gas-phase dissociative electron attachment e⁻ + Bi(OMe)2 → Bi(OMe)⁻ + OCH3 by CCSD(T)//ωB97X-D3(BJ) (remark: not checked against measurements) -> 0 K thermochemical threshold energy 0.97 eV
gas-phase dissociative ionization e⁻ + ScCl3(NCMe) → ScCl2(NCMe) + Cl⁺ + 2 e⁻, NCMe: acetonitrile by ωB97M-V//ωB97X-D3(BJ) (remark: not checked against measurements) -> 0 K thermochemical threshold energy 17.99 eV
gas-phase ion-pair formation e⁻ + Si(allyl)Me3 → SiMe3⁺ + allyl⁻ + e⁻ by r2SCAN-D4//ωB97X-D3(BJ) (remark: not checked against measurements) -> 0 K thermochemical threshold energy 8.84 eV
gas-phase DEA reaction NbCl₃ + e⁻ → NbCl₂⁻ + Cl by B2GP-PLYP-D3(BJ)//ωB97X-D3(BJ) (remark: not checked against measurements; a ground state's spin is unsure) -> 0 K thermochemical threshold energy 3.00 eV
the gas-phase dissociative ionization e⁻ + NEt2 → CH3CHNCH2CH3⁺ + H + 2 e⁻, parent molecule: diethylaminyl radical by r2SCAN-D4//ωB97X-D3(BJ) (remark: not checked against measurements) -> 0 K thermochemical threshold energy 9.68 eV
gas-phase dissociative ionization e⁻ + AsH2Et → AsH2 + C2H5⁺ + 2 e⁻ by r2SCAN-D4//ωB97X-D3(BJ) (remark: not checked against measurements) -> 0 K thermochemical threshold energy 10.62 eV
the gas-phase dissociative electron attachment e⁻ + SiH2=NH → SiH2⁻ + NH, parent molecule: silanimine by CCSD(T)//ωB97X-D3(BJ) (remark: not checked against measurements) -> 0 K thermochemical threshold energy 3.56 eV
gas-phase dissociative ionization e⁻ + Ir(acac)(C4H6) → Ir(C4H6)⁺ + acac + 2 e⁻, acac: acetylacetonato, ligand: butadiene by PBE0-D3(BJ)//ωB97X-D3(BJ) (remark: not checked against measurements) -> 0 K thermochemical threshold energy 11.39 eV
gas-phase dissociative electron attachment e⁻ + ZrCl2(NEtMe) → ZrCl2⁻ + NEtMe by r2SCAN-D4//ωB97X-D3(BJ) (remark: not checked against measurements) -> 0 K thermochemical threshold energy 2.62 eV
the gas-phase dissociative ionization e⁻ + TiCl2(NMe2) → TiCl2 + NMe2⁺ + 2 e⁻ by B2GP-PLYP-D3(BJ)//ωB97X-D3(BJ) (remark: not checked against measurements; a ground state's spin is unsure; the ion is taken intact, though it has a lower isomer) -> 0 K thermochemical threshold energy 12.34 eV
F⁻ formation from gaseous GeH₂F₂ by electron-induced ion-pair dissociation, leaving GeH₂F⁺ by PBE0-D3(BJ)//ωB97X-D3(BJ) (remark: not checked against measurements) -> 0 K thermochemical threshold energy 10.43 eV
dissociative electron attachment to gas-phase AlH₃(PH₃) producing AlH₃⁻ and PH₃ by PBE0-D3(BJ)//ωB97X-D3(BJ) (remark: not checked against measurements) -> 0 K thermochemical threshold energy 0.17 eV
gas-phase ion-pair formation e⁻ + As(vinyl) → As⁻ + C2H3⁺ + e⁻ by ωB97M-V//ωB97X-D3(BJ) (remark: not checked against measurements) -> 0 K thermochemical threshold energy 10.54 eV
gas-phase DEA reaction TaO₂Br + e⁻ → TaO₂⁻ + Br by B2GP-PLYP-D3(BJ)//ωB97X-D3(BJ) (remark: not checked against measurements) -> 0 K thermochemical threshold energy 1.82 eV
electron-impact cracking of MoO₂Br gas to MoO₂⁺ + Br + 2e⁻ by B2GP-PLYP-D3(BJ)//ωB97X-D3(BJ) (remark: not checked against measurements; spin-contaminated) -> 0 K thermochemical threshold energy 12.66 eV
I⁻ formation from gaseous SnCl₂I by electron-induced ion-pair dissociation, leaving SnCl₂⁺ by r2SCAN-D4//ωB97X-D3(BJ) (remark: not checked against measurements) -> 0 K thermochemical threshold energy 7.76 eV